DFT results

transition-state theory on r2SCAN+rVV10 (no better than guessing on published processes) gives the initial uptake of tricarbonyl(trimethylenemethane)ruthenium after the inhibitor hexanethiol (100 Pa; a full layer wherever it stays) on uncovered TiN(100) compared with amorphous SiO2 having an OH density of 4.1 nm⁻² (precursor partial pressure 10 Pa) (remark: this method missed its lab check on sticking probabilities; first steps on ideal surfaces, not a film's selectivity; one patch of a glass that a learned potential made; the limits are for a further step that takes 1 s or no time; the reference surface relaxed to a lower form; the slab has a lower form; this approach missed its lab check on selectivity; uptake on TiN(100) may be too low) a lower limit of log10 of the uptake rate on TiN(100) over that on SiO2 (250 °C) of -61.7, a lower limit of log10 of the uptake rate on TiN(100) over that on SiO2 (350 °C) of -51.9, a upper limit of log10 of the uptake rate on TiN(100) over that on SiO2 (250 °C) of -60.2 and a upper limit of log10 of the uptake rate on TiN(100) over that on SiO2 (350 °C) of -48.6.